DFT results

Q: What does DFT-PBEsol give for Ga at the B position (GaB) in Ni₂B (I4/mcm) (1 in 8)?
A: The substitutional energy is 1.49 eV.

Task: estimate the r2SCAN+rVV10 result for Ni at the Au position (NiAu) (site 2 of 2) in Tl₂Au₄S₃ (Pmmn) (1 in 16).
Answer: substitutional energy 0.54 eV

Q: What does MS0 give for As at the O position (AsO) (next to 1 W) in wolframite-type MgWO₄ (P2/c) (1 in 16) (remark: doubtful: it includes the strain energy of another functional's geometry)?
A: The substitutional energy is 7.44 eV.

Task: estimate the DFT-HSE06 result for Zn substituting for Hg (site 1 of 3) in Cd2Hg5Te7 (I-4m2) (1 in 10).
Answer: substitutional energy -0.64 eV

Task: estimate the DFT-HSE06 result for Cu at the Ni position (CuNi) in TiRh₂Ni (P4/mmm) (1 in 8).
Answer: substitutional energy 0.21 eV

Task: estimate the DFT (LDA) result for Zn at the Rh position (ZnRh) in Ti₂Rh (I4/mmm) (1 in 9).
Answer: substitutional energy 1.64 eV

Q: What does DFT-r2SCAN give for Re at the Mn position (ReMn) (site 1 of 2) in ZnMnSiO₅ (P-1) (1 in 4) (remark: not the ground state; doubtful)?
A: The substitutional energy is 1.18 eV.

Q: What does DFT (LDA) give for I substituting for Te (site 1 of 3) in Mo4Se5Te3 (P1) (1 in 6) (remark: doubtful: it includes the strain energy of another functional's geometry)?
A: The substitutional energy is 0.55 eV.

Q: What does HSE06+D3(BJ) give for Ga at the W position (GaW) (next to 6 Se) in TaWSSe₃ (P3m1) (1 in 6)?
A: The substitutional energy is 3.97 eV.

Q: What does SevenNet-l3i5 (machine-learned potential) give for Mn at the Ru position (MnRu) in RuIr₃ (P6₃/mmc) (1 in 6)?
A: The substitutional energy is -0.49 eV.

Q: What does SevenNet-l3i5 (machine-learned potential) give for Sn substituting for Al in Cu2GaAlSe4 (I-42m) (1 in 5)?
A: The substitutional energy is 1.57 eV.

Q: What does DFT-PBEsol give for Zr substituting for Ca in CaNbRh (P4/nmm) (1 in 8)?
A: The substitutional energy is 0.59 eV.

Task: estimate the DFT-PBEsol result for Mo at the Ru position (MoRu) in Ru₂IrCuAl₂ (P4/mmm) (1 in 8) (remark: doubtful).
Answer: substitutional energy 0.32 eV

Task: estimate the DFT-r2SCAN result for Bi at the Te position (BiTe) in stannite Cu₂CdSiTe₄ (I-42m) (1 in 16).
Answer: substitutional energy 1.36 eV

Task: estimate the DFT-HSE06 result for Hg at the Cd position (HgCd) in Sr₂CdO₃ (Imm2) (1 in 5) (remark: doubtful: it includes the strain energy of another functional's geometry).
Answer: substitutional energy 1.26 eV

Task: estimate the DFT-r2SCAN result for W substituting for Hf (14-fold site) in Hf4NiGe4 (C2/m) (1 in 12).
Answer: substitutional energy 2.40 eV

Task: estimate the r2SCAN+SOC result for Sn at the As position (SnAs) in Zr₅Pb₃As (P6₃/mcm) (1 in 4) (remark: doubtful: it includes the strain energy of another functional's geometry).
Answer: substitutional energy 1.95 eV

Task: estimate the r2SCAN+D3(BJ) result for As at the S position (AsS) (site 1 of 5) in Sn₃Pt₂S₁₀ (C2/m) (1 in 30).
Answer: substitutional energy 2.25 eV

Q: What does DFT-r2SCAN give for Li at the Cu position (LiCu) (site 2 of 4) in PdCu₄ (P4₂/m) (1 in 32)?
A: The substitutional energy is -0.48 eV.

Task: estimate the BLYP result for P substituting for O (next to 2 Cu) in Sr2CuO3 (Immm) (1 in 15) (remark: doubtful: it includes the strain energy of another functional's geometry).
Answer: substitutional energy 5.37 eV

Task: estimate the DFT-HSE06 result for I at the Se position (ISe) in ordered MoSe₀.₅Te₁.₅ (P2/m) (1 in 4) (remark: doubtful: it includes the strain energy of another functional's geometry).
Answer: substitutional energy 1.69 eV

Task: estimate the DFT (LDA) result for S at the Se position (SSe) in skippenite (Bi₂Se₂Te) (1 in 14).
Answer: substitutional energy -0.03 eV

Task: estimate the AM05 result for Se substituting for P in Cs2PtP2 (C2/c) (1 in 12) (remark: doubtful: it includes the strain energy of another functional's geometry).
Answer: substitutional energy -0.05 eV

Q: What does DFT-HSE06 give for Co at the Pd position (CoPd) (next to 6 Hg and 3 La) in LaPdHg (P31m) (1 in 9)?
A: The substitutional energy is 1.39 eV.

Task: estimate the DFT-HSE06 result for Ge at the As position (GeAs) (next to 4 Ga) in ordered In₀.₃₇₅Ga₀.₆₂₅As (Fmm2) (1 in 16) (remark: doubtful: it includes the strain energy of another functional's geometry).
Answer: substitutional energy 1.60 eV

Task: estimate the r2SCAN+rVV10 result for Cu substituting for Ni in MnNiN2 (I-42d) (1 in 8).
Answer: substitutional energy 0.61 eV

Task: estimate the MS-B86bl result for Rh at the Si position (RhSi) in Si₂N₂O (Cmc2₁) (1 in 12) (remark: doubtful: it includes the strain energy of another functional's geometry).
Answer: substitutional energy 7.54 eV

Q: What does DFT-HSE06 give for Al substituting for Nb (7-fold site) in Nb5Se4 (I4/m) (1 in 15) (remark: doubtful: it includes the strain energy of another functional's geometry)?
A: The substitutional energy is 1.58 eV.

Q: What does DFT-HSE06 give for Ga at the P position (GaP) (site 2 of 2) in CdP₂ (Pna2₁) (1 in 16) (remark: doubtful: it includes the strain energy of another functional's geometry)?
A: The substitutional energy is 1.37 eV.

Task: estimate the DFT-r2SCAN result for As at the Se position (AsSe) in ordered ZnS₀.₅Se₀.₂₅Te₀.₂₅ (I-4) (1 in 5).
Answer: substitutional energy 2.12 eV

Task: estimate the DFT-PBEsol result for Cd at the Ga position (CdGa) (12-fold site) in LaCu₄Ga₆ (P-6m2) (1 in 18).
Answer: substitutional energy 0.39 eV

Task: estimate the DFT-r2SCAN result for As at the P position (AsP) (site 2 of 6) in GaB₂P₃ (Cm) (1 in 12).
Answer: substitutional energy 0.53 eV